DFT results

triclinic RbZnBP2O8 in P-1, #2, evaluated at temperature T = 600 K by r2SCAN → phonon frequency below which 50% of the heat is carried 50 cm-1, phonon frequency below which 90% of the heat is carried 700 cm-1
paulmooreite (Pb2As2O5), evaluated at temperature T = 300 K by r2SCAN → phonon frequency below which 50% of the heat is carried 25 cm-1, phonon frequency below which 90% of the heat is carried 75 cm-1